| Formula | Symmetry | Theory | Work function φ [eV] |
|---|---|---|---|
| (310) TaHf3N2 surface | Cmcm, no. 63 | r2SCAN | 3.95 |